HSE06 hybrid DFT predicts that Ti(Mo) (site 1 of 3) in Mo3VS3Se5 (P3m1, no. 156) (1 in every 9 substituted) (remark: doubtful: it includes the strain energy of another functional's geometry) has a substitution energy of -0.30 eV.

r2SCAN meta-GGA gives Va(Sc)^{0} (15-fold site) in scandium ruthenium phosphide Sc2Ru12P7 (P-6, no. 174) (42-site supercell, all Δμ = 0 relative to the elemental phases) a formation energy of 4.87 eV.

HSEsol predicts that a neutral Pd vacancy in YFePdSi2 (I-4m2) (25-atom cell) has a density of states within about 0.4 eV of the Fermi level of 0.301 states/eV per atom.

DFT (PBEsol) predicts that a (11-20) slab of platinum palladium silver boride PtPdAgB (R3m, no. 160) (7.7 Å thick layer) has a work function of 5.00 eV.

HSE06 hybrid DFT gives Zr(Hf) (site 2 of 3) in hafnium carbide Hf6C5 (R-3m, no. 166) (1 in every 18 substituted) (remark: doubtful: it includes the strain energy of another functional's geometry) a substitution energy of -0.01 eV.

BEEF-vdW predicts that a (10-10) slab of Ti3IrCo2 intermetallic (P-3m1, no. 164) (3.7 Å thick layer) (remark: doubtful: it includes the strain energy of another functional's geometry) has a surface energy of 2.27 J/m2.

HSE06 hybrid DFT gives the lithium barium arsenide Li4BaAs2 (R-3m, no. 166) a theoretical smallest direct gap of 1.799 eV.

DFT (PBEsol) predicts that Va(F)^{0} (5-fold site) in cesium fluoride CsF2 (I4/mmm, no. 139) (30 atoms/cell) has a net spin moment of the cell of 1 μB and a largest spin moment on one atom of 0.508 μB.

DFT (PBEsol) gives NiPdCu4Zn6 intermetallic (I4/mmm, no. 139) a theoretical band gap of 0.00 eV.

HSE06 hybrid DFT predicts that the (010) surface of BaPt2GeBi (P21/m) (9.3 Å film) has a theoretical band gap of 0.00 eV.

r2SCAN meta-GGA gives Ti2WGa2 intermetallic (P4/mbm, no. 127) a density of 8.940 g/cm³, a mean distance to the nearest neighbour of 2.517 Å, a lattice constant a of 6.763 Å, a lattice constant c of 3.404 Å and a mean distance from W to its 4 nearest neighbours of 2.664 Å.

PET-OMat-S (machine-learned potential) gives a (11-20) slab of Pt2PdNi3 intermetallic (P3m1, no. 156) (5.3 Å thick layer) a surface energy of 2.04 J/m2.

r²SCAN+rVV10 gives P substituting for S in Ag2MnGeS4 (I-4) (1 in 16) a net spin moment of the cell of 1 μB and a largest spin moment on one atom of 4.276 μB.

r²SCAN+rVV10 gives a (11-20) slab of rubidium lithium ruthenium fluoride RbLiRuF6 (P312, no. 149) (7.9 Å thick layer) (remark: doubtful: it includes the strain energy of another functional's geometry) a surface energy of 0.84 J/m2.

SevenNet-l3i5 (machine-learned potential) gives Ba4GeTeI2 (P2/m, no. 10) a shear modulus (Hill average) of 9.00 GPa, a Young's modulus (Hill average) of 23.56 GPa, a Poisson's ratio (Hill average) of 0.308, a longitudinal speed of sound in a polycrystal of 2.667 km/s, a transverse speed of sound in a polycrystal of 1.404 km/s and an elastic Debye temperature of 130.8 K.

r2SCAN meta-GGA gives S(Te) (site 4 of 5) in Pb5Cd2Se2Te5 (Cm, no. 8) (1 in every 15 substituted) a lattice constant a of 7.713 Å, a lattice constant b of 4.443 Å, a lattice constant c of 25.51 Å, a mean distance from the doped site to its 6 nearest neighbours of 2.919 Å and a change in volume per atom of -0.650 %.

r2SCAN meta-GGA gives Va(Al)^{0} in CaMgAl4 intermetallic (F-43m, no. 216) (48 atoms/cell) a mean outward shift of the defect site's first shell of neighbours of 0.016 Å and a largest shift of a host atom of 0.088 Å.

r2SCAN meta-GGA predicts that W substituting for Mn in L12 MnNi3 (Pm-3m) (1 in 8) has a density of states within about 0.4 eV of the Fermi level of 0.603 states/eV per atom, a spin polarisation near the Fermi level of -21.18 %, a net spin moment of the cell of 39.2 μB and a largest spin moment on one atom of 3.689 μB.

TASK predicts that a (1 0 0) slab of lanthanum tungsten oxide La2WO6 (Pmn21, no. 31) (11.0 Å thick layer) has an electron affinity of 3.34 eV.

DFT (PBEsol) gives Ti4Mo3 intermetallic (Cm, no. 8) a formation energy of -0.10 eV/atom.

PET-OMAD-S (machine-learned potential) predicts that YScCTe (P63mc, no. 186) has a volume of 19.6 Å³/atom.

HSE06 hybrid DFT predicts that the hafnium titanium bismuth phosphide HfTi3Bi2P2 (P3m1, no. 156) has a theoretical band gap of 0.00 eV.

HSE06 hybrid DFT predicts that a (10-11) slab of molybdenum nitride Mo3N2 (R-3c, no. 167) (4.2 Å thick layer) has a theoretical band gap of 0.00 eV.

r2SCAN meta-GGA gives MoPd3Rh5 intermetallic (Imm2, no. 44) a density of states within about 0.4 eV of the Fermi level of 0.969 states/eV per atom and an energy of mixing from MoPd8 and MoRh8 in the I4/mmm structure of 51.73 meV/atom.

optB88-vdW+SOC predicts that As(S) in UPS (P4/nmm, no. 129) (1 in every 8 substituted) has a density of states within about 0.4 eV of the Fermi level of 1.406 states/eV per atom, a net spin moment of the cell of 10.31 μB, a largest spin moment on one atom of 1.325 μB and a largest orbital moment on one atom, in size of 1.709 μB.

r2SCAN meta-GGA gives a (1 1 0) slab of ordered Sr2.5Ca0.5Zn2 (P4/mmm, no. 123) (5.4 Å thick layer) (remark: doubtful) a density of states within about 0.2 eV of the Fermi level of 0.839 states/eV per atom.

DFT (PBEsol) gives the hafnium titanium molybdenum nitride Hf5TiMo2N8 (P2/m, no. 10) a formation energy of -1.56 eV/atom.

r2SCAN meta-GGA predicts that a (101) thin film of Mg5PdAg4 intermetallic (around 13 Å thick, {510} surface in the parent cubic setting) has a density of states within about 0.2 eV of the Fermi level of 0.302 states/eV per atom.

PBEsol+DMFT gives rock-salt TiN (Fm-3m) a largest lasting moment of a d shell in the paramagnet of 0.110 μB and a largest instantaneous moment of a d shell of 1.426 μB.

rev-vdW-DF2 gives a sheet of NaH2I (P21/m) (3 layers) a cleavage energy of 0.08 J/m2.

DFT-LDA gives Sn3ZnO4 (Pm) a hole mass (harmonic mean over directions) of 0.628 m_e.

DFT (PBEsol) gives a (1 0 1) slab of titanium zinc antimonide Ti5ZnSb2 (I4/mcm, no. 140) (11.4 Å thick layer) a work function of 3.82 eV.